formula; symmetry; method; result
AuMgScSn; Pmmm, orthorhombic; r2SCAN; states at Fermi level with spin-orbit coupling 0.38 per eV per atom
PdRa4; P2/m, monoclinic; r²SCAN+rVV10; states at Fermi level with spin-orbit coupling 0.53 per eV per atom
NbCoAu; I4mm; r2SCAN; states at Fermi level with spin-orbit coupling 0.32 per eV per atom
AuHo2; Pnma, orthorhombic; r2SCAN; states at Fermi level with spin-orbit coupling 0.77 per eV per atom
La3SbPO; P21/m; r²SCAN+rVV10; states at Fermi level with spin-orbit coupling 0.42 per eV per atom
FeMnPt6; P4/mmm, tetragonal; r2SCAN; "states at Fermi level with spin-orbit coupling 0.64 per eV per atom; cohesive energy with spin-orbit coupling 5.23 eV/atom"
Pt7Ti3; C2/m, monoclinic; r2SCAN; "states at Fermi level with spin-orbit coupling 0.41 per eV per atom; cohesive energy with spin-orbit coupling 5.92 eV/atom"
La2P4PdPt3; P-4m2, tetragonal; r2SCAN; states at Fermi level with spin-orbit coupling 0.28 per eV per atom
AlCoIrMg; F-43m, cubic; r2SCAN; "states at Fermi level with spin-orbit coupling 0.27 per eV per atom; cohesive energy with spin-orbit coupling 4.55 eV/atom"
AgBa4Bi3O12; Im-3m, cubic; r2SCAN; states at Fermi level with spin-orbit coupling 0.08 per eV per atom
TiTaSe4; P2/m; r²SCAN+rVV10; states at Fermi level with spin-orbit coupling 0.39 per eV per atom
FeMo4Ta5; P4/mmm, tetragonal; r2SCAN; states at Fermi level with spin-orbit coupling 0.52 per eV per atom
SrTe8Y6; Fm-3m, cubic; r²SCAN+rVV10; states at Fermi level with spin-orbit coupling 0.33 per eV per atom
Ag2Sn2Y; I4/mmm, tetragonal; r2SCAN; states at Fermi level with spin-orbit coupling 0.23 per eV per atom
Fe3MnW2; P63/mmc, hexagonal; r2SCAN; "states at Fermi level with spin-orbit coupling 0.75 per eV per atom; cohesive energy with spin-orbit coupling 5.23 eV/atom"
Pd3SbZn; P21/m, monoclinic; r2SCAN; states at Fermi level with spin-orbit coupling 0.38 per eV per atom